Relaxed structures from a DFT study of P on W's site in free-standing monolayer 2H-WSe2

They can include metastable forms and reference structures, such as a clean host or a free molecule. Learned potentials proposed many of the starting structures, and made any amorphous part.

A slab (PSe72W35, charge -1), relaxed in HSE06:
108
Lattice="19.7233 0 0 -9.8616 17.0809 0 0 0 19" pbc="T T F"
Se 3.317 1.915 7.696
Se -0.052 2.059 7.668
Se -1.666 4.822 7.728
Se 1.659 4.801 7.718
Se -6.519 13.226 7.729
Se -8.106 16.006 7.67
Se -4.875 16.117 7.718
Se 16.415 1.837 7.814
Se 6.597 1.899 7.755
Se 9.874 1.895 7.782
Se 13.149 1.884 7.804
Se 8.226 4.749 7.774
Se 11.508 4.741 7.783
Se 14.791 4.74 7.784
Se 4.943 4.764 7.755
Se -3.291 7.613 7.764
Se 0.006 7.621 7.763
Se 3.296 7.613 7.77
Se 6.579 7.603 7.782
Se 9.86 7.595 7.783
Se 13.148 7.59 7.778
Se -4.914 10.424 7.764
Se -1.631 10.446 7.771
Se 4.929 10.449 7.798
Se 8.206 10.445 7.804
Se 11.5 10.438 7.784
Se 1.653 10.453 7.784
Se -3.259 13.275 7.764
Se 0.017 13.286 7.784
Se 3.297 13.291 7.82
Se 9.799 13.295 7.814
Se -1.621 16.128 7.77
Se 1.652 16.124 7.798
Se 6.568 13.303 7.851
Se 4.943 16.117 7.851
Se 8.424 16.25 8.25
P 0.674 0.389 9.214
W 9.861 -0.002 9.446
W 8.222 2.848 9.431
W -1.697 2.945 9.391
W 1.67 2.908 9.354
W 4.939 2.851 9.396
W -3.286 5.729 9.428
W 0.007 5.711 9.405
W 3.287 5.704 9.415
W 6.577 5.696 9.431
W 9.864 5.695 9.441
W 13.149 5.696 9.44
W -4.925 8.544 9.435
W 4.929 8.54 9.446
W 11.508 8.538 9.44
W -1.645 8.551 9.43
W 1.648 8.55 9.435
W -6.543 11.37 9.428
W -3.279 11.381 9.43
W 0.003 11.389 9.445
W -8.161 14.136 9.391
W -4.913 14.231 9.405
W -1.633 14.233 9.435
W -6.509 17.074 9.355
W -3.279 17.075 9.415
W 11.503 2.849 9.45
W 14.794 2.847 9.455
W 8.219 8.537 9.45
W 3.281 11.381 9.466
W 6.554 11.375 9.477
W 9.862 11.387 9.455
W 1.636 14.232 9.466
W 4.913 14.224 9.516
W 3.267 17.069 9.477
W 8.183 14.19 9.567
W 6.52 17.071 9.566
Se -0.069 1.865 10.914
Se -8.282 16.088 10.913
Se 3.275 1.892 11.034
Se 6.563 1.897 11.074
Se 9.854 1.901 11.104
Se 13.144 1.908 11.119
Se 16.448 1.937 11.12
Se 1.64 4.737 11.067
Se 4.925 4.735 11.074
Se 8.215 4.743 11.095
Se -1.637 4.793 11.085
Se 11.506 4.75 11.105
Se 14.799 4.761 11.098
Se -3.284 7.607 11.099
Se 0.003 7.593 11.083
Se 3.283 7.582 11.095
Se 6.573 7.583 11.104
Se 9.867 7.589 11.105
Se 13.153 7.594 11.099
Se -4.916 10.433 11.099
Se -1.643 10.439 11.099
Se 1.633 10.43 11.113
Se 4.917 10.417 11.128
Se 8.224 10.428 11.119
Se 11.522 10.434 11.098
Se -6.53 13.266 11.085
Se -3.285 13.287 11.083
Se -0.013 13.281 11.113
Se 3.257 13.267 11.145
Se 9.901 13.274 11.121
Se -4.94 16.132 11.067
Se -1.654 16.133 11.095
Se 1.619 16.13 11.128
Se 6.533 13.238 11.188
Se 4.87 16.119 11.188
Se 8.063 16.041 11.332

A slab (PSe72W35, charge -2, net moment 1 μB), relaxed in r2SCAN+rVV10:
108
Lattice="19.7951 0 0 -9.8975 17.143 0 0 0 19" pbc="T T F"
Se 6.595 1.898 7.841
Se 9.897 1.902 7.837
Se 13.2 1.898 7.839
Se -1.652 4.807 7.827
Se 1.653 4.806 7.829
Se 4.945 4.762 7.84
Se 8.246 4.758 7.838
Se 11.548 4.758 7.837
Se 14.851 4.762 7.838
Se -3.299 7.634 7.831
Se 0.001 7.64 7.834
Se 3.299 7.634 7.832
Se 6.597 7.617 7.839
Se 9.897 7.615 7.837
Se 13.198 7.617 7.837
Se -4.939 10.47 7.832
Se -1.645 10.479 7.832
Se 1.646 10.479 7.832
Se 4.94 10.47 7.833
Se 8.246 10.474 7.84
Se 11.549 10.474 7.84
Se -6.572 13.309 7.83
Se -3.283 13.322 7.834
Se 0 13.328 7.832
Se 3.284 13.321 7.833
Se 6.572 13.31 7.83
Se 9.898 13.337 7.837
Se -8.138 16.164 7.823
Se -4.897 16.164 7.816
Se -1.637 16.183 7.832
Se 1.636 16.183 7.832
Se 4.896 16.163 7.814
Se 8.138 16.165 7.822
Se 3.277 1.907 7.856
Se 16.52 1.907 7.855
Se 0 1.968 7.871
W -1.64 2.926 9.5
W 1.643 2.924 9.501
W 4.943 2.855 9.502
W 8.248 2.852 9.501
W 11.548 2.852 9.5
W 14.853 2.855 9.499
W -3.3 5.746 9.5
W 0 5.748 9.501
W 3.3 5.746 9.502
W 6.598 5.713 9.501
W 9.898 5.71 9.501
W 13.197 5.713 9.5
W -4.946 8.575 9.5
W -1.65 8.586 9.5
W 1.651 8.586 9.501
W 4.946 8.575 9.502
W 8.249 8.568 9.501
W 11.547 8.568 9.501
W -6.581 11.413 9.501
W -3.29 11.421 9.5
W 0 11.43 9.5
W 3.291 11.421 9.501
W 6.581 11.414 9.501
W 9.898 11.426 9.501
W -8.196 14.25 9.501
W -4.926 14.269 9.501
W -1.639 14.28 9.5
W 1.639 14.28 9.5
W 4.926 14.269 9.5
W 8.197 14.252 9.5
P 9.899 16.406 9.502
W -6.494 17.123 9.502
W -3.277 17.122 9.501
W 0 17.136 9.5
W 3.277 17.122 9.499
W 6.492 17.121 9.499
Se 3.276 1.907 11.147
Se 16.52 1.906 11.144
Se 0 1.969 11.132
Se 6.596 1.898 11.161
Se 9.898 1.902 11.163
Se 13.2 1.898 11.16
Se -1.653 4.807 11.173
Se 1.653 4.806 11.173
Se 4.945 4.762 11.163
Se 8.247 4.757 11.164
Se 11.549 4.757 11.162
Se 14.851 4.762 11.161
Se -3.299 7.634 11.169
Se 0 7.64 11.168
Se 3.299 7.634 11.171
Se 6.598 7.617 11.164
Se 9.898 7.615 11.164
Se 13.198 7.616 11.163
Se -4.939 10.47 11.168
Se -1.645 10.479 11.168
Se 1.645 10.479 11.169
Se 4.939 10.471 11.169
Se 8.246 10.474 11.162
Se 11.549 10.474 11.162
Se -6.571 13.309 11.172
Se -3.283 13.321 11.167
Se 0 13.328 11.168
Se 3.283 13.322 11.167
Se 6.572 13.311 11.171
Se 9.898 13.337 11.165
Se -8.139 16.165 11.179
Se -4.897 16.164 11.186
Se -1.637 16.183 11.169
Se 1.637 16.183 11.168
Se 4.896 16.163 11.185
Se 8.139 16.166 11.178

A slab (PSe72W35, charge -2, net moment 1 μB), relaxed in HSE06:
108
Lattice="19.7233 0 0 -9.8616 17.0809 0 0 0 19" pbc="T T F"
Se 6.573 1.892 7.844
Se 9.862 1.895 7.841
Se 13.153 1.892 7.844
Se 4.928 4.746 7.843
Se 8.217 4.741 7.841
Se 11.507 4.741 7.841
Se 14.797 4.746 7.843
Se -1.647 4.792 7.831
Se 1.648 4.791 7.831
Se -3.287 7.607 7.835
Se 0.001 7.613 7.837
Se 3.288 7.607 7.834
Se 6.574 7.59 7.841
Se 9.862 7.587 7.84
Se 13.15 7.59 7.841
Se -4.921 10.433 7.836
Se -1.639 10.442 7.835
Se 1.64 10.442 7.835
Se 4.922 10.433 7.835
Se 8.217 10.436 7.842
Se 11.508 10.436 7.842
Se -6.549 13.262 7.833
Se -3.272 13.274 7.837
Se 0 13.28 7.836
Se 3.273 13.274 7.837
Se 6.55 13.262 7.834
Se 9.862 13.288 7.838
Se -8.113 16.104 7.826
Se -4.88 16.105 7.82
Se -1.631 16.124 7.835
Se 1.632 16.124 7.835
Se 4.881 16.105 7.819
Se 8.113 16.103 7.825
Se 3.265 1.901 7.859
Se 16.461 1.901 7.86
Se 0.001 1.958 7.88
W 4.927 2.846 9.5
W 8.219 2.843 9.5
W 11.506 2.843 9.5
W 14.798 2.846 9.5
W -1.636 2.918 9.501
W 1.64 2.917 9.501
W -3.288 5.727 9.5
W 0 5.729 9.5
W 3.289 5.727 9.5
W 6.575 5.693 9.5
W 9.862 5.69 9.5
W 13.149 5.693 9.5
W -4.928 8.545 9.5
W 4.929 8.545 9.5
W 8.219 8.537 9.5
W 11.505 8.537 9.5
W -1.644 8.555 9.5
W 1.646 8.555 9.5
W -6.558 11.372 9.5
W -3.279 11.381 9.5
W 0 11.389 9.5
W 3.28 11.381 9.5
W 6.559 11.372 9.5
W 9.862 11.385 9.5
W -8.172 14.196 9.5
W -4.909 14.216 9.5
W -1.633 14.229 9.5
W 1.634 14.229 9.5
W 4.909 14.216 9.5
W 8.173 14.196 9.5
P 9.863 16.367 9.499
W -6.472 17.061 9.5
W -3.264 17.061 9.5
W 0 17.074 9.5
W 3.265 17.061 9.5
W 6.473 17.059 9.5
Se 3.266 1.901 11.142
Se 16.46 1.9 11.141
Se 0.001 1.961 11.123
Se 6.573 1.892 11.157
Se 9.862 1.895 11.159
Se 13.152 1.892 11.157
Se 4.928 4.746 11.157
Se 8.217 4.741 11.159
Se 11.507 4.741 11.159
Se 14.797 4.746 11.158
Se -1.647 4.792 11.17
Se 1.648 4.791 11.17
Se -3.287 7.608 11.166
Se 0.001 7.613 11.163
Se 3.288 7.607 11.166
Se 6.574 7.59 11.159
Se 9.862 7.588 11.16
Se 13.15 7.59 11.159
Se -4.921 10.433 11.165
Se -1.639 10.442 11.165
Se 1.64 10.442 11.165
Se 4.922 10.433 11.165
Se 8.217 10.436 11.158
Se 11.508 10.436 11.158
Se -6.55 13.262 11.166
Se -3.272 13.274 11.163
Se 0 13.28 11.165
Se 3.273 13.273 11.163
Se 6.551 13.262 11.166
Se 9.862 13.288 11.162
Se -8.114 16.105 11.173
Se -4.881 16.105 11.181
Se -1.631 16.124 11.165
Se 1.632 16.124 11.165
Se 4.881 16.105 11.181
Se 8.114 16.104 11.173

A slab (PSe72W35, charge -1), relaxed in HSE06:
108
Lattice="19.7233 0 0 -9.8616 17.0809 0 0 0 19" pbc="T T F"
Se -6.534 13.246 7.718
Se 6.535 13.246 7.718
Se 9.862 13.252 7.694
Se -8.052 16.099 7.667
Se -4.852 16.115 7.727
Se 4.853 16.115 7.728
Se 8.054 16.098 7.667
Se 3.246 1.948 7.813
Se 6.572 1.903 7.782
Se 9.862 1.901 7.776
Se 13.152 1.903 7.782
Se 16.478 1.948 7.813
Se -1.624 4.743 7.849
Se 1.625 4.744 7.849
Se 8.215 4.746 7.781
Se 11.51 4.746 7.781
Se 4.919 4.753 7.803
Se 14.805 4.753 7.803
Se -3.276 7.59 7.796
Se 0.001 7.582 7.819
Se 3.277 7.59 7.796
Se 6.567 7.584 7.781
Se 9.862 7.584 7.773
Se 13.158 7.584 7.781
Se -4.916 10.422 7.769
Se -1.635 10.425 7.783
Se 1.636 10.425 7.783
Se 4.917 10.422 7.769
Se 8.209 10.42 7.754
Se 11.516 10.42 7.754
Se -3.264 13.267 7.762
Se 0.001 13.272 7.77
Se 3.265 13.267 7.762
Se -1.623 16.126 7.763
Se 1.624 16.126 7.763
Se 0.001 1.665 8.246
P 9.862 16.305 9.212
W 3.4 0 9.39
W 16.325 0 9.39
W 8.221 2.847 9.439
W 11.503 2.847 9.439
W 6.578 5.696 9.449
W 9.862 5.693 9.439
W 13.146 5.696 9.449
W -4.929 8.544 9.445
W 4.931 8.544 9.445
W 8.218 8.538 9.43
W 11.507 8.538 9.43
W -6.565 11.384 9.414
W -3.281 11.381 9.433
W 0.001 11.386 9.443
W 3.282 11.381 9.433
W 6.566 11.384 9.414
W 9.862 11.38 9.395
W -8.179 14.183 9.353
W -4.919 14.221 9.404
W -1.633 14.231 9.429
W 1.635 14.231 9.429
W 4.92 14.221 9.404
W 8.18 14.183 9.353
W -3.256 17.064 9.427
W 0.001 17.076 9.433
W 3.258 17.064 9.427
W 4.931 2.848 9.454
W 14.793 2.848 9.454
W -3.287 5.719 9.475
W 0.001 5.716 9.514
W 3.288 5.719 9.475
W -1.645 8.551 9.464
W 1.646 8.551 9.464
W -1.662 2.9 9.565
W 1.663 2.901 9.565
Se -8.211 16.211 10.914
Se 8.212 16.21 10.914
Se 9.862 13.3 11.033
Se 3.316 1.871 11.119
Se 6.587 1.886 11.097
Se 9.862 1.894 11.097
Se 13.138 1.886 11.097
Se 16.408 1.871 11.119
Se 4.943 4.746 11.117
Se 8.223 4.743 11.103
Se 11.501 4.743 11.103
Se 14.782 4.746 11.117
Se -3.298 7.616 11.126
Se 0.001 7.629 11.143
Se 3.299 7.616 11.126
Se 6.582 7.598 11.102
Se 9.862 7.596 11.093
Se 13.143 7.598 11.102
Se -4.936 10.449 11.094
Se 4.937 10.448 11.093
Se 8.224 10.449 11.072
Se 11.501 10.449 11.073
Se -1.645 10.453 11.112
Se 1.647 10.453 11.111
Se -6.579 13.294 11.066
Se -3.287 13.284 11.081
Se 0.001 13.286 11.098
Se 3.288 13.284 11.081
Se 6.58 13.294 11.066
Se -4.892 16.104 11.084
Se -1.631 16.124 11.097
Se 1.632 16.124 11.097
Se 4.893 16.104 11.084
Se -1.663 4.806 11.186
Se 1.664 4.806 11.186
Se 0.001 2.083 11.333

A slab (PSe72W35, charge -2, net moment 1 μB), relaxed in HSE06:
108
Lattice="19.7233 0 0 -9.8616 17.0809 0 0 0 19" pbc="T T F"
Se 3.287 1.897 7.838
Se 6.58 1.898 7.842
Se 9.866 1.899 7.841
Se 13.151 1.894 7.844
Se -0.026 2.004 7.825
Se 4.934 4.749 7.842
Se 8.223 4.748 7.84
Se 11.511 4.746 7.841
Se 14.801 4.746 7.844
Se -1.644 4.802 7.82
Se 1.653 4.779 7.833
Se -3.285 7.607 7.836
Se 0.004 7.611 7.837
Se 3.289 7.603 7.836
Se 6.577 7.594 7.841
Se 9.866 7.596 7.841
Se 13.153 7.594 7.841
Se -4.916 10.432 7.836
Se -1.638 10.441 7.836
Se 1.64 10.441 7.836
Se 4.919 10.431 7.835
Se 8.216 10.442 7.844
Se 11.511 10.445 7.844
Se -6.524 13.255 7.819
Se -3.268 13.279 7.837
Se 0.001 13.281 7.836
Se 3.271 13.275 7.838
Se 6.537 13.259 7.832
Se -8.138 16.055 7.825
Se -4.896 16.123 7.833
Se -1.633 16.128 7.836
Se 1.632 16.125 7.835
Se 4.89 16.113 7.832
Se 16.446 1.876 7.86
Se 9.848 13.305 7.86
Se 8.168 16.103 7.884
P 0.622 0.358 9.501
W 4.935 2.849 9.499
W 8.222 2.85 9.5
W 11.507 2.848 9.501
W 14.798 2.844 9.501
W -1.675 2.946 9.5
W 1.655 2.906 9.499
W -3.28 5.724 9.5
W 0.006 5.722 9.5
W 3.294 5.716 9.5
W 6.579 5.696 9.5
W 9.866 5.696 9.5
W 13.154 5.696 9.501
W -4.923 8.545 9.5
W 4.928 8.541 9.5
W 8.22 8.541 9.501
W 11.511 8.544 9.501
W -1.642 8.552 9.5
W 1.647 8.552 9.5
W -6.544 11.378 9.5
W -3.276 11.382 9.5
W 0 11.387 9.5
W 3.277 11.379 9.501
W 6.548 11.37 9.501
W 9.862 11.393 9.501
W -8.147 14.157 9.5
W -4.903 14.225 9.5
W -1.632 14.231 9.5
W 1.631 14.229 9.501
W 4.902 14.217 9.502
W 8.155 14.205 9.502
W 6.517 17.041 9.503
W -6.517 17.061 9.499
W -3.264 17.075 9.5
W -0.001 17.077 9.5
W 3.259 17.066 9.501
Se 16.447 1.878 11.142
Se 9.85 13.305 11.141
Se 8.162 16.099 11.129
Se 3.287 1.897 11.161
Se 6.579 1.898 11.158
Se 9.865 1.899 11.159
Se 13.151 1.895 11.158
Se -0.026 2.001 11.172
Se 4.934 4.748 11.158
Se 8.223 4.747 11.16
Se 11.511 4.746 11.16
Se 14.801 4.746 11.157
Se -1.643 4.802 11.181
Se 1.653 4.778 11.166
Se -3.285 7.607 11.165
Se 0.004 7.611 11.163
Se 3.289 7.602 11.165
Se 6.577 7.594 11.159
Se 9.866 7.595 11.16
Se 13.153 7.594 11.16
Se -4.916 10.432 11.165
Se -1.638 10.441 11.165
Se 1.64 10.44 11.165
Se 4.919 10.431 11.166
Se 8.217 10.442 11.158
Se 11.511 10.445 11.157
Se -6.524 13.256 11.181
Se -3.268 13.279 11.163
Se 0 13.28 11.165
Se 3.27 13.275 11.164
Se 6.537 13.258 11.171
Se -8.141 16.057 11.172
Se -4.897 16.123 11.166
Se -1.633 16.128 11.165
Se 1.631 16.125 11.166
Se 4.889 16.113 11.171

A slab (PSe72W35, charge +2, net moment 1 μB), relaxed in rev-vdW-DF2:
108
Lattice="19.8263 0 0 -9.9132 17.1701 0 0 0 19" pbc="T T F"
Se -0.047 2.09 7.649
Se -8.128 16.085 7.649
Se 3.365 1.942 7.686
Se -1.673 4.849 7.742
Se 1.678 4.826 7.744
Se -6.55 13.296 7.742
Se -4.895 16.21 7.744
Se 6.645 1.916 7.78
Se 9.926 1.91 7.811
Se 13.216 1.897 7.841
Se 4.981 4.797 7.78
Se 8.275 4.778 7.8
Se 11.567 4.766 7.82
Se 14.859 4.758 7.816
Se -3.312 7.645 7.8
Se 6.617 7.641 7.812
Se 9.911 7.634 7.82
Se 13.213 7.629 7.804
Se 0.008 7.661 7.792
Se 3.319 7.654 7.796
Se -4.949 10.479 7.8
Se -1.64 10.5 7.797
Se 1.662 10.506 7.815
Se 4.96 10.502 7.84
Se 8.25 10.497 7.841
Se 11.551 10.489 7.816
Se -3.275 13.347 7.792
Se 0.016 13.356 7.815
Se -1.625 16.218 7.796
Se 1.662 16.215 7.84
Se 16.505 1.844 7.872
Se 3.315 13.361 7.864
Se 6.585 13.368 7.871
Se 9.849 13.37 7.87
Se 4.957 16.19 7.871
Se 8.395 16.293 8.243
P 0.69 0.398 9.164
W 3.36 0.035 9.379
W 1.711 2.893 9.379
W 4.972 2.87 9.44
W -1.692 2.98 9.441
W -8.179 14.215 9.441
W -4.951 14.306 9.45
W 6.622 0.002 9.463
W 9.908 0.008 9.501
W 8.27 2.871 9.484
W 11.561 2.86 9.509
W 14.865 2.864 9.519
W -3.303 5.733 9.481
W 0.001 5.729 9.45
W 3.313 5.734 9.464
W 6.621 5.726 9.485
W 9.913 5.723 9.497
W 13.219 5.732 9.497
W -1.653 8.596 9.481
W 1.662 8.589 9.486
W 4.961 8.577 9.502
W 8.258 8.582 9.51
W 11.573 8.581 9.497
W 14.864 8.582 9.487
W -6.599 11.443 9.481
W -3.295 11.441 9.481
W 0.001 11.448 9.498
W 3.297 11.435 9.524
W 6.602 11.44 9.543
W 9.912 11.44 9.519
W -1.644 14.315 9.486
W 1.638 14.308 9.524
W 3.296 17.168 9.543
W 8.168 14.233 9.64
W 4.953 14.307 9.577
W 6.497 17.126 9.642
Se -0.069 1.877 10.978
Se -8.326 16.172 10.977
Se 3.301 1.906 11.104
Se 6.601 1.913 11.146
Se 1.654 4.743 11.12
Se 4.957 4.761 11.146
Se -4.978 16.232 11.12
Se 9.9 1.915 11.186
Se 13.204 1.924 11.207
Se 16.541 1.944 11.202
Se -1.64 4.821 11.169
Se 8.26 4.769 11.178
Se 11.564 4.777 11.183
Se 14.873 4.79 11.181
Se -3.303 7.639 11.166
Se 0.005 7.626 11.152
Se 3.302 7.616 11.172
Se 6.609 7.616 11.186
Se 9.919 7.626 11.183
Se 13.223 7.634 11.184
Se -4.949 10.49 11.166
Se -1.654 10.492 11.175
Se 1.638 10.478 11.19
Se 4.942 10.462 11.206
Se 8.268 10.473 11.207
Se 11.584 10.485 11.181
Se -6.558 13.339 11.168
Se -0.021 13.35 11.19
Se 3.267 13.333 11.22
Se -3.306 13.361 11.151
Se 9.954 13.352 11.201
Se -1.667 16.222 11.171
Se 1.618 16.219 11.205
Se 6.537 13.28 11.302
Se 4.855 16.192 11.303
Se 8.099 16.122 11.351

A slab (PSe72W35, charge +1), relaxed in rev-vdW-DF2:
108
Lattice="19.8263 0 0 -9.9132 17.1701 0 0 0 19" pbc="T T F"
Se -0.052 2.12 7.649
Se -8.147 16.089 7.639
Se 3.354 1.94 7.677
Se 1.675 4.842 7.734
Se -1.674 4.871 7.726
Se -6.55 13.291 7.718
Se -4.91 16.21 7.73
Se 6.637 1.914 7.767
Se 9.927 1.909 7.795
Se 13.229 1.897 7.825
Se 4.977 4.796 7.766
Se 8.273 4.775 7.787
Se 11.571 4.762 7.804
Se 14.869 4.75 7.807
Se -3.312 7.648 7.786
Se 6.615 7.64 7.797
Se 9.911 7.629 7.799
Se 13.216 7.622 7.788
Se 0.008 7.671 7.777
Se 3.318 7.66 7.781
Se -4.944 10.476 7.776
Se -1.641 10.502 7.781
Se 1.659 10.509 7.799
Se 4.954 10.498 7.818
Se 8.245 10.491 7.816
Se 11.558 10.48 7.787
Se -3.277 13.347 7.771
Se 6.563 13.342 7.846
Se 0.012 13.357 7.797
Se 3.308 13.358 7.843
Se 9.853 13.358 7.822
Se -1.635 16.217 7.779
Se 1.656 16.214 7.82
Se 16.54 1.827 7.895
Se 4.962 16.191 7.855
Se 8.381 16.25 8.182
P 0.651 0.403 9.162
W 3.339 0.029 9.364
W 6.613 0 9.447
W 1.708 2.913 9.369
W 4.964 2.87 9.426
W -1.666 3.024 9.44
W -0.003 5.748 9.439
W 3.314 5.744 9.449
W -8.181 14.22 9.409
W -4.954 14.299 9.428
W 9.902 0.006 9.481
W 8.268 2.867 9.467
W 11.566 2.857 9.491
W 14.873 2.859 9.511
W -3.301 5.741 9.47
W 6.618 5.725 9.468
W 9.915 5.722 9.479
W 13.223 5.725 9.481
W -1.653 8.601 9.466
W 1.662 8.596 9.471
W 4.959 8.58 9.486
W 8.26 8.579 9.488
W 11.571 8.578 9.474
W 14.866 8.586 9.468
W -6.594 11.433 9.453
W -3.299 11.442 9.46
W 3.296 11.436 9.505
W 6.595 11.432 9.517
W 9.917 11.435 9.48
W -0.002 11.45 9.48
W -1.648 14.314 9.467
W 1.636 14.307 9.504
W 3.292 17.164 9.518
W 8.18 14.222 9.568
W 4.939 14.305 9.556
W 6.514 17.077 9.65
Se -8.371 16.159 10.948
Se -0.056 1.923 10.97
Se 3.293 1.903 11.087
Se 6.596 1.91 11.127
Se 1.656 4.762 11.107
Se 4.955 4.761 11.13
Se 0.005 7.642 11.139
Se -4.951 10.492 11.146
Se -6.568 13.333 11.137
Se -3.312 13.362 11.132
Se 9.945 13.351 11.15
Se -4.994 16.224 11.098
Se 9.901 1.912 11.165
Se 13.21 1.916 11.188
Se 16.566 1.932 11.181
Se 8.26 4.767 11.157
Se 11.566 4.773 11.164
Se 14.877 4.786 11.168
Se -1.64 4.85 11.17
Se -3.306 7.649 11.151
Se 3.302 7.623 11.157
Se 6.611 7.618 11.166
Se 9.92 7.627 11.162
Se 13.221 7.633 11.161
Se -1.658 10.498 11.156
Se 1.636 10.485 11.172
Se 4.943 10.466 11.188
Se 8.275 10.478 11.178
Se 11.581 10.486 11.15
Se 3.265 13.332 11.201
Se -0.023 13.352 11.17
Se -1.674 16.22 11.151
Se 1.613 16.218 11.182
Se 6.557 13.299 11.259
Se 4.839 16.182 11.282
Se 8.079 16.113 11.361

A slab (PSe72W35, net moment 1 μB), relaxed in rev-vdW-DF2:
108
Lattice="19.8263 0 0 -9.9132 17.1701 0 0 0 19" pbc="T T F"
Se -8.145 16.088 7.65
Se 3.342 1.932 7.686
Se -0.048 2.106 7.656
Se 1.673 4.84 7.726
Se -1.673 4.862 7.726
Se -6.549 13.289 7.719
Se -4.907 16.205 7.723
Se 6.633 1.912 7.759
Se 9.926 1.908 7.786
Se 13.225 1.896 7.811
Se 4.974 4.794 7.758
Se 8.272 4.775 7.778
Se 11.571 4.764 7.792
Se 14.869 4.756 7.795
Se -3.31 7.649 7.775
Se 6.614 7.642 7.788
Se 9.912 7.631 7.788
Se 13.217 7.625 7.782
Se 0.007 7.668 7.77
Se 3.316 7.659 7.773
Se -4.941 10.475 7.768
Se -1.641 10.501 7.774
Se 1.659 10.509 7.79
Se 4.953 10.5 7.804
Se 8.247 10.495 7.807
Se 11.56 10.484 7.782
Se -3.277 13.345 7.765
Se 0.014 13.356 7.788
Se 3.309 13.358 7.827
Se 6.578 13.352 7.843
Se 9.857 13.359 7.812
Se -1.634 16.215 7.771
Se 1.657 16.211 7.805
Se 4.966 16.195 7.848
Se 16.523 1.84 7.858
Se 8.415 16.278 8.196
P 0.663 0.41 9.206
W 3.353 0.009 9.368
W 1.696 2.926 9.372
W 4.963 2.87 9.419
W -1.684 2.999 9.426
W 0.002 5.747 9.432
W 3.312 5.743 9.44
W -6.584 11.428 9.448
W -8.187 14.217 9.404
W -4.947 14.3 9.423
W -3.299 17.167 9.439
W 9.906 0.002 9.47
W 8.266 2.865 9.456
W 11.566 2.86 9.478
W 14.871 2.86 9.493
W -3.302 5.749 9.46
W 6.615 5.726 9.457
W 9.916 5.723 9.468
W 13.222 5.725 9.47
W -4.956 8.586 9.46
W -1.653 8.599 9.457
W 1.66 8.597 9.461
W 4.957 8.584 9.474
W 8.263 8.581 9.476
W 11.57 8.58 9.465
W -3.298 11.441 9.453
W -0.001 11.45 9.47
W 3.297 11.439 9.492
W 6.59 11.432 9.503
W 9.916 11.44 9.473
W -1.646 14.311 9.458
W 1.639 14.306 9.491
W 4.936 14.3 9.541
W 3.287 17.161 9.503
W 8.2 14.243 9.565
W 6.535 17.112 9.617
Se -0.052 1.924 10.978
Se -8.345 16.158 10.956
Se 3.293 1.902 11.079
Se 6.597 1.909 11.118
Se 1.656 4.769 11.107
Se 4.954 4.762 11.12
Se 8.26 4.767 11.143
Se -3.304 7.648 11.144
Se 0.005 7.64 11.13
Se 3.302 7.626 11.145
Se 13.221 7.633 11.148
Se -4.946 10.489 11.141
Se -1.655 10.496 11.146
Se 11.581 10.487 11.141
Se -6.565 13.331 11.127
Se 9.949 13.349 11.145
Se -3.307 13.359 11.124
Se -4.981 16.219 11.1
Se -1.669 16.219 11.14
Se 9.903 1.911 11.151
Se 13.211 1.915 11.171
Se 16.552 1.939 11.168
Se -1.642 4.837 11.15
Se 11.567 4.773 11.152
Se 14.876 4.785 11.153
Se 6.61 7.622 11.151
Se 9.92 7.628 11.151
Se 1.639 10.486 11.16
Se 4.942 10.47 11.175
Se 8.272 10.482 11.165
Se 3.268 13.334 11.189
Se 6.562 13.304 11.237
Se -0.019 13.352 11.158
Se 1.619 16.216 11.171
Se 4.862 16.19 11.251
Se 8.094 16.124 11.35
